Q: What does r2SCAN+rVV10 shifted to the HSE06 gap give for Dy3NTe3 (P21/c) (remark: 4f levels left out)?
A: The computed E_onset − E_g is 0.38 eV, the photon energy at which the direct absorption coefficient reaches 10 μm⁻¹ is 2.44 eV, the direct-transition absorption coefficient α(589 nm) is 1.2 per μm and the ideal solar cell efficiency for a 0.5 μm thick absorber with direct absorption only is 17.7 %.